Simulation summary

At the r²SCAN level, K2Sn2O5 (space group C2/m) shows an electron band mass of 0.36 m_e.